reaction Rh(cod)(Cp)* → Rh(cod)* + (Cp)* on Rh(211) precovered with 1.1 (Cp) per nm², 1.78 nm² cell, cod: 1,5-cyclooctadiene by optB88-vdW//rev-vdW-DF2 (remark: the same calculation in rev-vdW-DF2 missed its lab check on clean surfaces' barriers) -> transition-state energy referenced to the vapour-phase reactant -2.31 eV, ΔΔE_TS (covered − clean, each vs. gas phase) 0.58 eV
zinc-blende SiGe in F-43m, C on Si's site next to interstitial H, an ordered alloy, net spin 0 μB at charge +1 and 1 μB at charge 0 by HSE (remark: the same atoms are lower as another defect) -> ΔQ (+1/0) 1.65 amu^½ Å, maximum atomic displacement between charge states +1 and 0 0.13 Å
polar orthorhombic (Pca21) HfO2 with La on 3.12% of the cation sites and P on 3.12% of the cation sites, stress-free, one quasi-random Hf30LaPO64 cell, uniform polarization reversal with the polar and spacer layers swapping roles by GGA-PBEsol (remark: not checked against measurements) -> E_reversed − E_initial (dopants fixed in place) 6.9 meV per formula unit, half the switched polarization along c 46.8 μC/cm2
Ga2O3 in the amorphous phase, O atom (bonded to 3 Ga; 2.63 Å from the defect) at an O vacancy holding one H (charge +1; as H on metal; the missing O was bonded to 3 Ga; nearest metals Ga at 1.7 Å, Ga at 1.9 Å, Ga at 2.3 Å, Ga at 3.0 Å and Ga at 3.7 Å) by r²SCAN (remark: such values missed their lab check; a learned potential made the glass) -> C_Q(¹⁷O) 5.83 MHz, asymmetry parameter of the nuclear quadrupole interaction 0.57
amorphous In-Ga-Zn oxide (In:Ga:Zn = 5:1:3), O atom (bonded to 2 In and 1 Ga; 3.52 Å from the defect) at two interstitial H from a split H2 (charge 0; as one H on metal and a hydroxyl; the metals nearest to either H are Zn at 1.7 Å, Zn at 2.0 Å, In at 2.5 Å, In at 2.6 Å and In at 2.6 Å) by r²SCAN (remark: not checked against measurements; a learned potential made the glass; with the core hole its sign may differ) -> O 1s XPS binding energy shift (initial-state approximation) referenced to the mean of all O sites in the defect-free film -0.13 eV, initial-state ΔBE(O 1s) vs. the same atom without the defect -0.05 eV
cubic zinc sulfide, iridium dopant on a zinc site (Ir_Zn), with the pure elements as reservoirs by r2SCAN with HSE06 band edges (remark: not checked against measurements) -> defect formation energy with EF halfway between the VBM and CBM 3.64 eV, stable charge state q at midgap EF 0.00 e
thermal ALD recipe for Ru on Ru(10-11) (pulse order: (EtC6H5)Ru(1,3-chd), N2H4), doses: 10 Pa for 2 s then 100 Pa for 10 s, with 5 s purges, PhEt: ethylbenzene, chd: 1,3-cyclohexadiene by a mean-field microkinetic model on RPBE//rev-vdW-DF2 (worse than guessing on published processes) (remark: this model missed its lab check; the model has no sink for the precursor's carbon, so any that stays limits growth; no growth of Ru; that may be false, as this functional puts deposition too far uphill) -> net growth per cycle (GPC) of Ru at 100 °C 0.00 atoms/nm², net growth per cycle (GPC) of Ru at 200 °C 0.00 atoms/nm², net growth per cycle (GPC) of Ru at 300 °C 0.0095 atoms/nm², net growth per cycle (GPC) of Ru at 400 °C 0.018 atoms/nm²
gaseous NiF(dmamp), name: (1-dimethylamino-2-methyl-2-propoxo)fluoronickel by G0W0@ωB97X-D3(BJ)//ωB97X-D3(BJ) (remark: not checked against measurements) -> ionisation energy of occupied level 43, counted from the highest, degenerate levels grouped 23.8 eV, ionisation energy of occupied level 44, counted from the highest, degenerate levels grouped 24.7 eV, ionisation energy of occupied level 45, counted from the highest, degenerate levels grouped 29.2 eV, ionisation energy of occupied level 46, counted from the highest, degenerate levels grouped 29.9 eV, ionisation energy of occupied level 47, counted from the highest, degenerate levels grouped 30.1 eV, ionisation energy of occupied level 48, counted from the highest, degenerate levels grouped 33.4 eV
an extra In atom in amorphous Ru80P20, relaxed from the largest voids, mean over sites by r²SCAN (remark: a learned potential made the glass) -> Bader charge of In at its equilibrium site 0.71 e, V_Bader(In) at the energy minimum 14.5 Å3, magnetic moment of In at rest 0 μ_B, shortest interatomic distance from In after relaxation 2.59 Å
beta-silicon nitride, titanium–hydrogen defect pair (Ti_Si–H_i), net spin 1 μB at charge 0 and 0 μB at charge -1, in a metastable form at charge -1 by HSE (remark: a lower electronic state was found; such values missed their lab check) -> ΔE_rel at q = 0, initial geometry q = -1 1.15 eV, Huang–Rhys factor S for relaxation in charge state 0 from the geometry of charge state -1 22, effective phonon energy ħΩ in charge state 0, along the 0/-1 configuration coordinate 46 meV, ΔE_rel at q = -1, initial geometry q = 0 0.84 eV, Huang–Rhys factor S for relaxation in charge state -1 from the geometry of charge state 0 17, effective phonon energy ħΩ in charge state -1, along the 0/-1 configuration coordinate 41 meV
bare MgO(100) surface, ligand transfer O* + SiF4 → O-SiF3* + F*, which hands F to a top Mg atom (originally bonded to 5 O), 1.41 nm² cell by HSE06-D3(BJ)//r2SCAN+rVV10 (remark: not checked against measurements; a higher saddle may lie on the way; a lower path may exist; includes a rearrangement of the surface; the saddle covers only a later part of the step; the saddle covers only part of the step; the saddle may be that of another motion) -> Ea,rev 0.03 eV
x = 1.75 composition of a-SiOₓ modeled by Si40O70, one N2 molecule, at one cell's lowest site, centred 3.4 Å from the nearest atom of the undisturbed glass, closest contact N to O 3.31 Å by rev-vdW-DF2 on r2SCAN+rVV10 geometries (remark: not checked against measurements; the glass is a bond-switching model) -> incorporation energy relative to the isolated gas species (negative if bound) -0.30 eV
3C-silicon carbide, nitrogen interstitial (N_i), 3C polytype, charge 0, C2v symmetry, local vibrational mode: the highest of 4, mainly a stretch of C-N by PBEsol at r2SCAN's lattice -> harmonic vibrational frequency 1306 cm^-1
m-hafnium oxide, yttrium–zirconium defect pair (Y_Hf–Zr_Hf), charge +1, spin 1, about C1 symmetry, nucleus: Zr with 7 O at 2.00 to 2.27 Å, part of the defect, 3.65 Å from the atom with the most spin by HSE (remark: the isotropic part is numerically unsure by about 3 MHz; the isotropic part lacks core polarization) -> ⁹¹Zr isotropic hyperfine coupling constant 0.33 MHz
near-interface N dangling bond back-bonded to three Al atoms in Al2O3/Al0.25Ga0.75N(0001), 1.1 Å into the Al0.25Ga0.75N from interface 2, the N face, (000-1), of Al0.25Ga0.75N against Al2O3, total charge 0, reaction: N-H + H′2 → N-H′ + HH′ by r2SCAN+rVV10 + transition-state theory with a kT/h prefactor (remark: one path at one site in one model; not checked against measurements) -> base-10 logarithm of the zero-point-corrected forward rate in s⁻¹ at 125 °C -10.5, base-10 logarithm of the zero-point-corrected forward rate in s⁻¹ at 400 °C -0.7, log10 of the ZPE-corrected reverse rate constant in s⁻¹ at 125 °C -10.5, log10 of the ZPE-corrected reverse rate constant in s⁻¹ at 400 °C -0.7
Pca2₁ ZrO2 with 6.25% Ga on cation sites, compensated by vacancies on 1.56% of O sites, (001) film at -1% biaxial strain, one quasi-random Zr30Ga2O63 cell, uniform polarization reversal with oxygen crossing the cation planes, through Pbcm by r2SCAN+rVV10 -> volume per cation at the transition state 32.72 Å3, theoretical Eg (at the transition state) 3.81 eV